Calculated properties

AuGa2PSe2 (I-4m2)
functional: DFT-HSE06
calculated Eg^dir: 0.620 eV
median optical transition energy E_med: 4.796 eV

SnTa3 (#223), P = 8 GPa
functional: M06-SX
calculated energy gap: 0.0 eV
expt.: SnTa3 (A15, Pm-3n) at ambient pressure: band gap 0 eV (a metal, no gap)